DFT results

TaW3S8 (space group Pmm2), -1% biaxial strain in the (010) plane by LDA -> density of states within about 0.4 eV of the Fermi level 0.220 states/eV per atom
Ba3SrSi8 (space group Cmmm), -0.8% biaxial strain in the (001) plane by PBEsol -> density of states within about 0.4 eV of the Fermi level 0.519 states/eV per atom, energy relative to the unstrained cell 1.189 meV/atom, mean in-plane stress, positive in tension -0.815 GPa
Sc2BN3 (space group P4/mmm) by PBEsol -> density of states within about 0.4 eV of the Fermi level 0.184 states/eV per atom
Al3V3N8 (space group P-6) by LDA (remark: doubtful) -> density of states within about 0.4 eV of the Fermi level 0.166 states/eV per atom
ReMoO6 (space group P4/nmm) by PBE -> density of states within about 0.4 eV of the Fermi level 0.175 states/eV per atom
TaMo5N6 (space group C2/m), -1.2% uniaxial strain along [010] by PBE -> density of states within about 0.4 eV of the Fermi level 0.425 states/eV per atom
Sn5Si9 (space group R3m), +2.4% uniaxial strain along [11-20], other dimensions held by PBE -> density of states within about 0.4 eV of the Fermi level 0.069 states/eV per atom, energy relative to the unstrained cell 5.188 meV/atom, uniaxial stress, positive in tension 2.663 GPa
ReO3-type titanium trifluoride by PBEsol -> density of states within about 0.4 eV of the Fermi level 0.516 states/eV per atom, spin polarisation near the Fermi level 91.26 %, highest zone-centre vibration of the computed cell 524.7 cm⁻¹, largest spin moment on one atom 0.822 μB
Cr5S8 (space group P-3m1), at 2 GPa by PBE -> density of states within about 0.4 eV of the Fermi level 0.440 states/eV per atom, spin polarisation near the Fermi level 67.21 %
Hf2Si4C5 (space group R-3m), on the lattice of Ta2Si4C5 by rev-vdW-DF2 -> density of states within about 0.4 eV of the Fermi level 0.189 states/eV per atom
Mg3Ru2 (space group P4132) by LDA -> density of states within about 0.4 eV of the Fermi level 0.519 states/eV per atom
Ti2S3Se (space group P-3m1) by PBE+D3(BJ) -> density of states within about 0.4 eV of the Fermi level 0.260 states/eV per atom
Ta6Co7 (space group R-3m) by PBEsol -> density of states within about 0.4 eV of the Fermi level 1.117 states/eV per atom
Zr2Mo2C3Si (space group P63mc), -2% uniaxial strain along [0001] by r2SCAN -> density of states within about 0.4 eV of the Fermi level 0.349 states/eV per atom, energy relative to the unstrained cell 4.627 meV/atom, uniaxial stress, positive in tension -5.533 GPa
W4Hf3Si5 (space group Cm), -1.5% biaxial strain in the (001) plane by PBE -> density of states within about 0.4 eV of the Fermi level 0.494 states/eV per atom, energy relative to the unstrained cell 6.363 meV/atom, mean in-plane stress, positive in tension -4.150 GPa
Ta3AlC2 (space group P63/mmc) by r2SCAN+rVV10 -> density of states within about 0.4 eV of the Fermi level 0.171 states/eV per atom